First-principles data

Crystal	Symmetry	System	Theory	Remark	Result
Rb₂NaIrCl₆	I4/m	-	PBEsol	without LO-TO splitting	highest Γ-point phonon frequency 339 cm-1
Ba₃HfZrTiO₉	P3m1	-	PET-OMat-S+D3(BJ) (machine-learned potential)	without LO-TO splitting	highest Γ-point phonon frequency 776 cm-1
BeZnPb₂Sb₂As₂	P1	-	r2SCAN	-	crystallographic density D_x 6.562 g/cm³; average nearest-neighbor distance 2.463 angstrom; a-axis lattice constant 6.047 angstrom; unit cell dimension b 6.056 angstrom; c-axis lattice parameter 7.426 angstrom; avg. distance from Sb to its 4 NNs 2.734 angstrom
RbCdAs	P4/nmm	-	HSE06	-	calculated E_g (direct) 0.862 eV
CsK2InCl6	R3	+1% biaxial strain in the (0001) plane	PBEsol	-	calculated E_g (direct) 3.925 eV
ordered Mg₀.₅Cd₀.₅Te₀.₅S₀.₅	Pm	+3.6% shear deformation between [001] and [010]	r2SCAN	-	strain energy 1.418 meV per atom; shearing stress (τ) 0.430 GPa
SrLuPt₂Ga₂	P3̄m1	-	HSE06	-	formation enthalpy -1.06 eV atom⁻¹
Y₃CuSi₂Al₃	P6̄2m	with the lattice vectors of Y₃CuGa₂Al₃	r2SCAN	-	phonon-limited basal-plane resistivity at 300 K 34.76 μΩ·cm; c-axis resistivity due to electron-phonon scattering at 300 K 56.46 μΩ·cm; e-ph coupling constant 0.417; electron MFP at 300 K 5.893 nm
LaScP	I4/mmm	-	LAK	-	average DOS within approximately ±0.2 eV of the Fermi level 1.107 states/eV per atom
ScIrCu	Cmcm	-	LDA	-	average DOS within approximately ±0.2 eV of the Fermi level 0.499 states/eV per atom
AlMo₄	I4/m	-	r2SCAN+SOC	-	volume per atom 15.4 Å^3/atom
ordered Cs₀.₆Li₀.₄Cl	Imm2	with the lattice vectors of Cs₃Li₂Br₅	HSE06	-	calculated E_g (direct) 5.691 eV